[PBEsol] LiAuH2 (lithium gold hydride) in No. 166, (11-20) surface, thickness t = 11.0 Å: ionization potential = 4.57 eV
[HISS+SOC] LiAg3Cl4 (lithium silver chloride) in No. 121, (100) surface, thickness t = 5.8 Å: ionization potential = 8.49 eV
[r²SCAN+D3(BJ)] Mo3S5Te in No. 8, two-dimensional structure, 2L (remark: doubtful): ionization potential = 4.58 eV
[r²SCAN+D3(BJ)-ATM] MgV2O2F8, neutral F vacancy (site 2 of 3) in a sheet, 26-atom cell (remark: doubtful): ionization potential = 6.68 eV